Simulation summary

Nb2CN(110) surface (space group P4/mmm, #123), 8.8 Å thin film by LDA (remark: doubtful: it includes the strain energy of another functional's geometry) => specific surface energy 1.80 J/m²
sodium bismuth sulfide (NaBiS2) (space group R-3m, #166), (11-20) surface, 16.1 Å thin film by MACE-MPA-0 (machine-learned potential) => specific surface energy 0.42 J/m²
RhAl3(110) surface (space group P4/mmm, #123), 6.0 Å thin film by PBEsol => specific surface energy 1.67 J/m²
Al2AsBi (space group P3m1), (11-20) surface, 10.7 Å film by PBE+D3 (remark: doubtful: it includes the strain energy of another functional's geometry) => specific surface energy 0.48 J/m²
LiGaS2 (space group R3m), (11-20) surface, 7.2 Å film by MACE-MPA-0 (machine-learned potential) => specific surface energy 0.02 J/m²
TiNbSi4(110) surface (space group F222, #22), 4.1 Å thin film by PBEsol => specific surface energy 2.17 J/m²
CuAl2-type Zr2Fe(101) surface, 4.2 Å thin film by SevenNet-0 (machine-learned potential) => specific surface energy 1.61 J/m²
Ca3Au(100) surface (space group Pnma, #62), 11.7 Å thin film by MACE-MPA-0 (machine-learned potential) => specific surface energy 0.53 J/m²
silver indium selenide (AgInSe2) (space group P4/nmm, #129), (100) surface, 3.9 Å thin film by PBEsol => specific surface energy 0.17 J/m²
ZrTaC2(11-20) surface (space group R-3m, #166), 4.8 Å thin film by PBE (remark: doubtful: it includes the strain energy of another functional's geometry) => specific surface energy 3.48 J/m²
In2GaAlN4(11-20) surface (space group R3m, #160), 5.0 Å thin film by PET-MAD-S 1.6 (machine-learned potential) => specific surface energy 1.61 J/m²
TaAl (space group P-6m2), (11-20) surface, 5.9 Å film by WC (remark: doubtful: it includes the strain energy of another functional's geometry) => specific surface energy 2.21 J/m²
AlN (space group Fm-3m), (110) surface, 10.0 Å film by r2SCAN => specific surface energy 3.57 J/m²
WTiO4 (space group Cmmm), (010) surface, 6.9 Å film by optB88-vdW => specific surface energy 1.09 J/m²
rutile GeO2 (space group P42/mnm), (100) surface, 6.7 Å film by PBEsol+D3(BJ) (remark: doubtful: it includes the strain energy of another functional's geometry) => specific surface energy 1.42 J/m²
In3P2As(11-20) surface (space group P3m1, #156), 8.4 Å thin film by WC (remark: doubtful: it includes the strain energy of another functional's geometry) => specific surface energy 0.61 J/m²
TiW2(100) surface (space group Fmmm, #69), 9.5 Å thin film by SevenNet-l3i5 (machine-learned potential) => specific surface energy 3.78 J/m²
RuCoGa2(110) surface (space group P4/mmm, #123), 4.1 Å thin film by MACE-MPA-0 (machine-learned potential) => specific surface energy 1.49 J/m²
hexagonal close-packed iridium(10-10) surface, 11.8 Å thin film by MEAM (force field) => specific surface energy 2.86 J/m²
NaLaOSe (space group R3m), (11-20) surface, 10.0 Å film by PBE => specific surface energy 0.39 J/m²
BaRh2AsP (space group I4mm), (100) surface, 5.9 Å film by PW91 (remark: doubtful: it includes the strain energy of another functional's geometry) => specific surface energy 1.07 J/m²
Pb6SSe2Te3(010) surface (space group C2/m, #12), 6.6 Å thin film by PET-OMat-S (machine-learned potential) => specific surface energy 0.44 J/m²
HgMg4Te5(100) surface (space group I-4, #82), 15.3 Å thin film by r2SCAN => specific surface energy 0.59 J/m²
PbSbO2Br (space group I4mm), (100) surface, 7.9 Å film by PBE => specific surface energy 0.27 J/m²
monoclinic copper(II) fluoride(001) surface, 9.4 Å thin film by RPBE (remark: doubtful: it includes the strain energy of another functional's geometry) => specific surface energy 0.33 J/m²
AuGaPAs(11-20) surface (space group R3m, #160), 7.8 Å thin film by PBEsol (remark: doubtful: it includes the strain energy of another functional's geometry) => specific surface energy 0.45 J/m²
CoAlO3(0001) surface (space group R-3, #148), 4.3 Å thin film by PET-OMat-S (machine-learned potential) => specific surface energy 1.71 J/m²
zirconium titanate (ZrTiO4) (space group I41/a, #88), (001) surface, 7.8 Å thin film by LDA => specific surface energy 1.44 J/m²
monoclinic hafnia(001) surface, 10.5 Å thin film by LDA (remark: doubtful: it includes the strain energy of another functional's geometry) => specific surface energy 2.01 J/m²
ZnSnO3 (space group C2/m), (001) surface, 6.0 Å film by SevenNet-0 (machine-learned potential) => specific surface energy 0.58 J/m²
Ni2Au3Al3 (space group P4mm), (110) surface, 6.9 Å film by PBEsol => specific surface energy 1.08 J/m²
potassium trisulfide (K2S3) (space group Cmc21, #36), (100) surface, 3.6 Å thin film by revPBE (remark: doubtful: it includes the strain energy of another functional's geometry) => specific surface energy 0.20 J/m²